DFT-PBEsol predicts that the neutral indium vacancy (site 3 of 3) in monoclinic Ga₄In₃P₆As (space group #8) (28-atom supercell, elemental reference states) (remark: doubtful) has an E_form of 4.0 eV.
DFT-r2SCAN predicts that the neutral iron vacancy in hexagonal Sn₆Fe₆Ti (space group #191) (39-atom supercell, elemental reference states) (remark: not the ground state) has an E_form of 0.6 eV.
DFT-HSE06 predicts that a neutral Rh vacancy (site 4 of 4) in Ir2Rh9Pt (space group P4/mmm) (48-atom cell, from the pure elements) (remark: doubtful: it includes the strain energy of another functional's geometry) has an E_form of 1.9 eV.
DFT-PBEsol gives the neutral platinum vacancy (site 5 of 5) in tetragonal Pt₁₄CoMo (space group #123) (32-atom supercell, elemental reference states) an E_form of 1.4 eV.